DFT results

r2SCAN + a Boltzmann size-effect model predicts that C54 titanium disilicide ((101)-oriented top face, current direction [101̄], single-crystalline, specularity p = 0, setting with a < b < c) (remark: not checked against measurements; its bulk resistivity comes from a calculation that missed its lab check) has a line resistivity at 295 K (5 nm CD, aspect ratio 1) of 32.1 uOhm cm, a line resistivity at 295 K (10 nm CD, aspect ratio 1) of 22.0 uOhm cm and a line resistivity at 295 K (20 nm CD, aspect ratio 1) of 16.6 uOhm cm.
LC-ωPBE-D3(BJ)/SMD//B3LYP-D4 gives the aqueous cleavage of the Sn-O bond of Sn(OH)3-OZn(OH)(H2O)2 (a cluster model of an oxide of In, Ga, Zn or Sn, such as IGZO or ITO) by OH⁻ (reactants plus 3 explicit H2O, etchant conc. 1 M, hydrolysis route) (remark: this method missed its lab check; includes the metal's uptake of water; the metal may hold too few waters; forms with a further bridge, which can be much lower, were left out) a relative Gibbs energy of the pre-reactive complex (25 °C, separated reactants as zero) of -123.0 kJ/mol, a free energy change from the separate reactants to the Sn-O bond-breaking transition state at 25 °C of -68.5 kJ/mol and a Gibbs free energy change from the separated reactants to the product complex at 25 °C of -108.4 kJ/mol.
ωB97X-D3(BJ) gives gaseous AlMe(NEt2)⁺ (singlet, cation of: (diethylamido)(methyl)aluminium) a zero-point energy of 4.767 eV.
r2SCAN molecular dynamics predicts that the carbon recoil atom in silicon carbide (SiC) in F4̄3m, #216 (individual trajectory, 184-atom cell, T = 0 K, struck atom bound to 4 Si atoms and given 20.6 eV of kinetic energy, directed about 3° from [111] and 68° from the direction of a bonding partner, Si atom 3.2 Å forward along the recoil axis at a lateral offset of 1.6 Å) has an E_kin of the PKA at 2.47 fs of 18.99 eV, an E_kin of the PKA at 3.72 fs of 17.60 eV, an E_kin of the PKA at 5 fs of 16.08 eV, an E_kin of the PKA at 7.71 fs of 12.52 eV, an E_kin of the PKA at 10.72 fs of 8.27 eV and an E_kin of the PKA at 16.45 fs of 4.63 eV.
r2SCAN+rVV10//rev-vdW-DF2 gives the surface step SiH₃OC(CF₃)(CHC(CF₃)(O))* → SiH₂OC(CF₃)(CHC(CF₃)(O))* + H* on the Ir(111) surface (remark: not checked against measurements; a pose with a barely broken bond is lower) an energy change of the surface reaction, each species adsorbed on its own of -3.84 eV.
DD-PBE0 on HSE06 geometries gives Au_Si in beta-silicon nitride (charge -2, spin 1/2, about C1 symmetry, nucleus: Au with 4 N at 2.04 to 2.16 Å, part of the defect and with the most spin) a N↑ − N↓ in the atom's Voronoi cell of 0.483 electrons.
optB86b-vdW on r2SCAN geometries gives molybdenum diffusion via vacancies in zirconium diboride (ZrB₂) in P6/mmm, #191 (substitutional on the Zr site, paired with V_Zr) (remark: the same calculation in r2SCAN missed its lab check; may not be converged with the cell's size) an extrinsic diffusion activation energy (fixed vacancy concentration) of 5.82 eV.
rev-vdW-DF2 predicts that the reaction RuCp2* + O* → Ru(cyclo[CCHCHCHCH])(Cp)* + OH* on Ru(0001) (remark: this method puts whole depositions too far uphill) has an energy change of the surface reaction, each species adsorbed on its own of -1.73 eV.